| Compound | Space group | System | Theory | Electronic DOS in a window of about ±0.4 eV centered on the Fermi energy [states/eV per atom] |
|---|---|---|---|---|
| TiMo2Al2 | P4/mbm | neutral titanium monovacancy, supercell size: 30 atoms | r2SCAN+SOC | 0.449 |